First-principles data

r2SCAN+rVV10 predicts that the (0001) facet of trigonal Ta2BaO6 (P-31m, No. 162) (remark: about 2.6 eV more on a face of like energy) has a semilocal EA of -0.19 eV and a depth of the valence band maximum below the vacuum level in semilocal DFT of 4.67 eV.

r2SCAN+rVV10 gives the (0001) surface of AlGeTe3 (P-31m) a semilocal EA of 4.17 eV and a depth of the valence band maximum below the vacuum level in semilocal DFT of 5.53 eV.